Y3GaO6 (Cmc21); r²SCAN; r2SCAN high-frequency relative permittivity: 3.84
MnAsO4 (P21/c); r2SCAN+U; mass density: 4.46 g cm⁻³; energy above the convex hull of competing phases: -3 meV atom⁻¹